PbNa (P4/mmm, tetragonal) | DFT (PBEsol) (remark: doubtful) | mean Fermi velocity: 10.51 10⁵ m/s
PbSn (Fm-3m, cubic), on the lattice of SnSb | DFT (PBEsol) (remark: doubtful) | mean Fermi velocity: 15.13 10⁵ m/s